DFT results

- α-cristobalite SiO2(101) with a single-silanol density of 4.9 nm⁻², band of the umbrella of CH3 bonded to Si (3 modes per cell) at the reacting site before the step O-SiMe3* + Si2Cl6 → O-Si(SiCl3)Cl2* + SiMe3Cl (earlier: SiMe3(NMe2) binds at O-H and loses NMe2 as HNMe2; SiCl3 = trichlorosilyl), 1.6 nm² surface cell: DFT (PBEsol) (remark: such values missed their lab check in r2SCAN+rVV10) intensity-weighted mean harmonic frequency 1216 cm-1